the gas-phase reaction GaMe2(GeH3) → GaMe2 + GeH3 was studied in r²SCAN-D4//PBE0-D3(BJ) (remark: not checked against measurements), where its bond dissociation enthalpy at 298 K equals 267.5 kJ/mol.

the gas-phase reaction Ge(NH2)(NMe2)3 → Ge(NH2)(NMe2)2 + NMe2 was studied in CCSD(T)//PBE0-D3(BJ) (remark: not checked against measurements), where its bond dissociation enthalpy at 298 K equals 318.2 kJ/mol.

Within r²SCAN-D4//PBE0-D3(BJ), the gas-phase reaction InF3(OH2) → InF3 + H2O (remark: this method missed its lab check) is found to have a bond dissociation enthalpy at 298 K of 97.9 kJ/mol.

the gas-phase reaction NbF4 → NbF3 + F was studied in CCSD(T)//PBE0-D3(BJ) (remark: not checked against measurements; a ground state's spin is unsure), where its bond dissociation enthalpy at 298 K equals 549.8 kJ/mol.

the gas-phase reaction SiF3(NH2) → SiF3 + NH2 was studied in r²SCAN-D4//PBE0-D3(BJ) (remark: not checked against measurements), where its bond dissociation enthalpy at 298 K equals 469.4 kJ/mol.

Within ωB97M-V//PBE0-D3(BJ), the gas-phase reaction TaF4(OSiMe3) → TaF4 + OSiMe3 (remark: not checked against measurements) is found to have a bond dissociation enthalpy at 298 K of 517.7 kJ/mol, a Gibbs energy of reaction at 298 K and 1 bar of 467 kJ/mol, a Gibbs energy of reaction at 500 K and 1 bar of 430 kJ/mol and a Gibbs energy of reaction at 700 K and 1 bar of 392 kJ/mol.

Within r²SCAN-D4//PBE0-D3(BJ), the gas-phase reaction SiCl → Si + Cl is found to have a bond dissociation enthalpy at 298 K of 432.0 kJ/mol.

Within CCSD(T)//PBE0-D3(BJ), the gas-phase reaction SnH3(OiPr) → SnH2(OiPr) + H is found to have a bond dissociation enthalpy at 298 K of 312.1 kJ/mol.

the gas-phase reaction Si(NMe2)3(Me-amd) → Si(NMe2)2(Me-amd) + NMe2 (Me-amd: N,N'-dimethylacetamidinato) was studied in CCSD(T)//PBE0-D3(BJ) (remark: not checked against measurements), where its bond dissociation enthalpy at 298 K equals 364.3 kJ/mol.

the gas-phase reaction HfCl4(OMe2) → HfCl4 + Me2O was studied in ωB97M(2)//PBE0-D3(BJ) (remark: not checked against measurements), where its bond dissociation enthalpy at 298 K equals 76.2 kJ/mol.

Within r²SCAN-D4//PBE0-D3(BJ), the gas-phase reaction ZrEt → Zr + Et (remark: not checked against measurements; a ground state's spin is unsure; spin-orbit coupling is treated only roughly) is found to have a bond dissociation enthalpy at 298 K of 227.1 kJ/mol.

the gas-phase reaction Fe(acnac)2 → Fe(acnac) + acnac (acnac: 4-methylamino-3-penten-2-onato) was studied in ωB97M-V//PBE0-D3(BJ) (remark: not checked against measurements; a ground state's spin is unsure), where its bond dissociation enthalpy at 298 K equals 448.0 kJ/mol, its Gibbs energy of reaction at 298 K and 1 bar equals 386 kJ/mol, its Gibbs energy of reaction at 500 K and 1 bar equals 344 kJ/mol and its Gibbs energy of reaction at 700 K and 1 bar equals 302 kJ/mol.

Within ωB97M(2)//PBE0-D3(BJ), the gas-phase reaction SnCl4(NHMe2) → SnCl4 + HNMe2 (remark: not checked against measurements) is found to have a bond dissociation enthalpy at 298 K of 82.4 kJ/mol.

the gas-phase reaction Si(tBu)(OMe)3 → Si(OMe)3 + tBu was studied in r²SCAN-D4//PBE0-D3(BJ), where its bond dissociation enthalpy at 298 K equals 321.0 kJ/mol.

Within PBE0-D3(BJ), the gas-phase reaction SeH(OtBu) → SeH + OtBu (remark: not checked against measurements) is found to have a bond dissociation enthalpy at 298 K of 208.3 kJ/mol and a reaction entropy at 298 K and 1 bar of 151 J/(mol K).

Within PBE0-D3(BJ), the gas-phase reaction ZrI(NMe2)3 → ZrI(NMe2)2 + NMe2 (remark: not checked against measurements) is found to have a bond dissociation enthalpy at 298 K of 368.0 kJ/mol and a reaction entropy at 298 K and 1 bar of 203 J/(mol K).

the gas-phase reaction BMeCl2 → BCl2 + Me was studied in ωB97M(2)//PBE0-D3(BJ) (remark: not checked against measurements), where its bond dissociation enthalpy at 298 K equals 449.0 kJ/mol.

Within r²SCAN-D4//PBE0-D3(BJ), the gas-phase reaction LaCl2(NH2) → LaCl2 + NH2 (remark: not checked against measurements) is found to have a bond dissociation enthalpy at 298 K of 399.3 kJ/mol.

Within ωB97M(2)//PBE0-D3(BJ), the gas-phase reaction Re(CO)5 → Re(CO)4 + CO (remark: not checked against measurements) is found to have a bond dissociation enthalpy at 298 K of 213.1 kJ/mol.

Within CCSD(T)//PBE0-D3(BJ), the gas-phase reaction ReCp(CO)3 → ReCp(CO)2 + CO (remark: not checked against measurements) is found to have a bond dissociation enthalpy at 298 K of 277.1 kJ/mol.

Within CCSD(T)//PBE0-D3(BJ), the gas-phase reaction ZrF4(NH2Me) → ZrF4 + MeNH2 (remark: not checked against measurements) is found to have a bond dissociation enthalpy at 298 K of 108.4 kJ/mol.

the gas-phase reaction Ir(hfac)(C2H4)2 → Ir(C2H4)2 + hfac (hfac: hexafluoroacetylacetonato) was studied in ωB97M-V//PBE0-D3(BJ) (remark: not checked against measurements), where its bond dissociation enthalpy at 298 K equals 382.4 kJ/mol, its Gibbs energy of reaction at 298 K and 1 bar equals 315 kJ/mol, its Gibbs energy of reaction at 500 K and 1 bar equals 267 kJ/mol and its Gibbs energy of reaction at 700 K and 1 bar equals 219 kJ/mol.

the gas-phase reaction TiF4(NMe3) → TiF4 + NMe3 was studied in r²SCAN-D4//PBE0-D3(BJ) (remark: not checked against measurements), where its bond dissociation enthalpy at 298 K equals 91.7 kJ/mol.

Within r²SCAN-D4//PBE0-D3(BJ), the gas-phase reaction GeMe2(OMe)2 → GeMe(OMe)2 + Me is found to have a bond dissociation enthalpy at 298 K of 308.6 kJ/mol.

the gas-phase reaction Mo(CO)5(NMe3) → Mo(CO)4(NMe3) + CO was studied in r²SCAN-D4//PBE0-D3(BJ) (remark: this method missed its lab check), where its bond dissociation enthalpy at 298 K equals 158.4 kJ/mol.

the gas-phase reaction WF6(NCMe) → WF6 + MeCN (NCMe: acetonitrile) was studied in PBE0-D3(BJ) (remark: this method missed its lab check; a ligand is only loosely held), where its bond dissociation enthalpy at 298 K equals 4.7 kJ/mol and its reaction entropy at 298 K and 1 bar equals 96 J/(mol K).

Within ωB97M(2)//PBE0-D3(BJ), the gas-phase reaction PdMe2(cod) → PdMe2 + cod (cod: 1,5-cyclooctadiene) (remark: not checked against measurements) is found to have a bond dissociation enthalpy at 298 K of 188.1 kJ/mol.

the gas-phase reaction GeFCl3 → GeCl3 + F was studied in ωB97M(2)//PBE0-D3(BJ), where its bond dissociation enthalpy at 298 K equals 503.2 kJ/mol.

the gas-phase reaction WF5(hmds) → WF5 + hmds (hmds: bis(trimethylsilyl)amido) was studied in ωB97M(2)//PBE0-D3(BJ) (remark: not checked against measurements), where its bond dissociation enthalpy at 298 K equals 367.9 kJ/mol.

the gas-phase reaction Zr(NMe2)3(OEt) → Zr(NMe2)2(OEt) + NMe2 was studied in CCSD(T)//PBE0-D3(BJ) (remark: not checked against measurements), where its bond dissociation enthalpy at 298 K equals 368.5 kJ/mol.

the gas-phase reaction Si(OMe)3(OSiH3) → Si(OMe)2(OSiH3) + OMe was studied in r²SCAN-D4//PBE0-D3(BJ) (remark: not checked against measurements), where its bond dissociation enthalpy at 298 K equals 481.4 kJ/mol.

the gas-phase reaction Fe(OAc)3 → Fe(OAc)2 + OAc was studied in PBE0-D3(BJ) (remark: not checked against measurements), where its bond dissociation enthalpy at 298 K equals 267.9 kJ/mol and its reaction entropy at 298 K and 1 bar equals 186 J/(mol K).